Computed values

1. Cd2Ge2AsP3(30-1) (space group No. 5): r2SCAN IP 5.31 eV
2. Ga2BiSb (space group I-42d), (110) surface: r²SCAN+rVV10 IP 4.40 eV
3. wurtzite LiBr(10-10): r2SCAN IP 7.38 eV
4. corundum-type In2S3(0001): r2SCAN IP 6.86 eV
5. Ca(SCN)2(100) (space group No. 15): r2SCAN IP 6.69 eV
6. NaBaBS3 (space group P21/c), (001) surface: r²SCAN+rVV10 IP 4.80 eV
7. CaAl2As2O7(0001) (space group No. 155): r2SCAN IP 5.32 eV
8. YF3 (space group Pm-3m), (100) surface: r²SCAN+rVV10 IP 9.40 eV